crystal; space group; system; method; remark; result
clean Ru(0001) surface; -; "reaction [C5H9O2]* + HfCp(NMe2)3 → NMe2* + [C5H9O2]Hf(C5H5)(NMe2)2* (HfCp(NMe2)3 = (cyclopentadienyl)tris(dimethylamido)hafnium) at a full inhibitor layer of pivalic acid (bound by tBuCOOH → C5H9O2* + ½ H2; 3.8 per nm²), less one molecule per cell,, lateral cell area 1.57 nm², under 10 Pa of gas"; transition-state theory on rev-vdW-DF2//r2SCAN+rVV10; "not checked against measurements; from a constrained structure, not a true saddle; the final products' energy is unknown; with estimated vibrations"; "log10 of the net rate per site in s⁻¹ at 150 °C, for this reaction in the absence of competing ones -31.6; log10 of the net rate per site in s⁻¹ at 250 °C, for this reaction in the absence of competing ones -26.9; log10 of the net rate per site in s⁻¹ at 350 °C, for this reaction in the absence of competing ones -23.7"
V_O defect in amorphous In-Ga-Zn oxide, In/Ga/Zn = 4/1/1; -; 174-atom supercell, sample 5; HSE06 + transition-state theory with r2SCAN prefactors; "a learned potential made the glass; not checked against measurements; the highest saddle's energy is only estimated; a lower path may be missing"; "Ea(D) of the defect (q = +2, 100–400 °C) 1.65 eV; Arrhenius pre-exponential of the diffusivity as log10(D0 in cm²/s), q = +2, T = 100–400 °C -0.1"
La6Pd13Zn4; Im-3m; r2SCAN structure; r2SCAN + Boltzmann transport with a constant mean free path; this method missed its lab check; "apparent carrier conc. n_Hall at 295 K (from magnitude of avg. RH) 2.23 ×10²² cm⁻³; Hall mobility μH at 295 K per nanometer of mean free path 1.01 cm²/Vs"
peroxo species hosting self-trapped holes (charge state +2) in amorphous In-Ga-Zn-O (cation composition 3:1:1); -; within a few Å of an O site at EV, original bond distances 1.93 Å (Zn–O) and 2.15/2.22/2.26 Å (In–O); r2SCAN; "a learned potential made the glass; not checked against measurements, and a related check on crystals missed; a single hole may be bound too weakly; one site in one model; includes a lasting rearrangement of the glass"; "E_CBM - E(2+/+) 1.21 eV; E(2+/+) - E_VBM 0.03 eV"
N in place of O at the 180° domain wall on (11-20) in R3c LiNbO3; -; the Y wall, charge -1, defect at (0.625, 0.875, 0.25) of the non-polar parent's rhombohedral cell, one defect per 82 Å² of wall; HSE06 on r2SCAN+rVV10 geometries; "not checked against measurements; the two domains differ here, though by symmetry they shouldn't; uncorrected for its images' field, which can attract the wall"; "defect-to-DW binding energy (positive means attraction) -0.003 eV; energy difference between the two domains (absolute value) 0.034 eV"
a-In–Ga–Zn–O with cation ratio In:Ga:Zn = 4:2:3; -; "In atom (bonded to 4 O; to 5 O without the defect; 3.82 Å from the defect) at an O vacancy holding one H (charge -1; as H on metal; the missing O was bonded to 1 In, 1 Ga and 2 Zn; nearest metals Ga at 1.7 Å, Zn at 2.1 Å, In at 2.5 Å, Zn at 2.9 Å and Zn at 3.5 Å)"; LAK on r2SCAN geometries; "such values missed their lab check, which had only other elements; a learned potential made the glass; it may ionize in a larger cell; metals trap two of the electrons, and in HSE06 such forms are almost never as stable as charge +1"; nuclear quadrupole interaction constant C_Q(¹¹⁵In) 256 MHz
silicon; No. 227; Al_i at the interstitial-type Frank partial, Burgers vector 1/3⟨111⟩, line along ⟨110⟩, fault plane (111), core structure: 5/7 ring, with every atom fourfold, one defect per 15.4 Å of line; HSE06 on r2SCAN geometries; not checked against measurements; "most stable charge state at the dislocation core with the Fermi level at mid-gap -1 e; most stable charge state in the bulk with the Fermi level at mid-gap 1 e; charge transition level ε(+1/-1) at the dislocation core, relative to the bulk VBM 0.54 eV; bulk defect level (+2/+1) above Ev 0.22 eV"
wz-ZnO with Sn and compensating vacancies on 4.17% and 4.17% of the cation lattice sites, respectively; -; fully relaxed Zn₄₄Sn₂O₄₈ supercell, one special quasi-random structure; r2SCAN+rVV10; not checked against measurements; "static relative permittivity εr normal to c at constant strain 8.95; static dielectric constant parallel to c at constant strain, ε∥^S 11.47"
N-for-O substitution in amorphous Ga-Zn oxide with 1 Ga to every 5 Zn; -; fourfold oxygen site, Zn–O bonds of 1.85, 1.94, 2.02 and 2.44 Å before substitution, εF at the CBM, ½N₂ and ½O₂ as references; HISS; "a learned potential made the glass; not checked against measurements, and a related check on crystals missed; one site in one model"; E_f (q = +1) 5.62 eV
the aqueous cleavage of the Si-O bond of SiF-O at a corner of the cage Si4O6, whose other corners bear H (a cluster model of SiO2) by H3PO4; -; 3 further explicit waters, etchant at 1 mol/L, associative path; PBE0-D3(BJ)/SMD//B3LYP-D4; this method missed its lab check; "ΔG of the reactant complex vs. separated reactants (25 °C) 30.2 kJ/mol; ΔG‡(TS1) vs. separated reactants (Si–O formation, 25 °C) 37.5 kJ/mol; ΔG for forming the first intermediate, an adduct, from the separate reactants at 25 °C 21.6 kJ/mol; free energy of the second transition state (formation of the Si–O bond) relative to the isolated reactants at 25 °C 32.2 kJ/mol; ΔG(IM2) relative to isolated reactants (adduct, T = 25 °C) 12.9 kJ/mol; ΔG(INT3, adduct) vs. separated reactants at 25 °C 22.1 kJ/mol"
rhodium; -; V_Rh-mediated Co_Rh diffusion, path: the lowest for long-range travel; r2SCAN; the same calculation in PBEsol missed its lab check; "lowest principal value of the elastic dipole difference, saddle point minus orientation-averaged ground state (positive = expansive) 0.4 eV; second-largest eigenvalue of the migration dipole tensor P_sad − ⟨Pgs⟩, ground state averaged over its orientations, positive sign for dilation 0.6 eV; maximum eigenvalue of the elastic dipole difference P_saddle − ⟨Pgs⟩, with ⟨ ⟩ the average over orientations (positive = expansive) 10.2 eV"
gas-phase dissociative ionization e⁻ + Cr(acac) → Cr⁺ + acac + 2 e⁻; -; acac: acetylacetonato; ωB97M-V//ωB97X-D3(BJ); not checked against measurements; 0 K thermochemical threshold energy 10.25 eV